First-principles data

Crystal & Space group & Theory & Result \\
\hline
monoclinic Ir7Ru3 & C2/m & r2SCAN & avg. Bader vol. (Ru) 12.6 Å^3; avg. Bader vol. (Ir) 14.6 Å^3 \\
monoclinic TiNaRb3O4 & P2_1/c & r2SCAN & valence-band separation E_v1 − E_v2 0.00 eV \\
orthorhombic AlMnGeO5 & Pnnm & r²SCAN+U & K/μ 1.93; v_l 7.29 km/s; S-wave velocity V_S 4.04 km/s; Debye sound velocity v_D 4.50 km/s; Θ_D 582 K; minimum lattice contribution to the thermal conductivity 1.6 W/m-K \\
triclinic Ga2Zn3CdAg2S8 & P1 & r2SCAN & m*_DOS (electrons) 0.19 mₑ; electron effective density of states (Nc) at room temperature 2.1e+18 per cm³; E_CB2 − E_CB1 1.09 eV; hole effective mass 1.3 mₑ; m*_DOS,h 1.6 mₑ; hole effective density of states (Nv) at room temperature 4.9e+19 per cm³ \\